Calculated properties

Crystal & Theory & Remark & Valence offset (film less substrate) [eV] & Conduction offset (film less substrate) [eV] \\
\hline
CuInSe2(110) (I-42d) deposited on CuI(110) (F-43m) & HSE06 & not checked against measurements & -0.09 & -1.90 \\
As2S3(010) (P2_1/c) deposited on MgTe2(110) (Pa-3) & r²SCAN+rVV10 with HSE06 band edges & - & -0.85 & 0.11 \\